crystal & symmetry & theory & result \\
\hline
Co$_3$Al$_2$Si & P4/mmm & hybrid DFT (HSE06) & DOS within ~0.2 eV of E$_F$ 0.236 states/eV per atom; spin polarization P close to the Fermi level 18.63 %; maximum local spin moment 0.851 Bohr magnetons \\
V$_2$Mn & I4/mmm & r2SCAN+rVV10 & DOS within ~0.2 eV of E$_F$ 0.463 states/eV per atom; mean Fermi velocity ⟨v$_F$⟩ 5.152 10⁵ m/s \\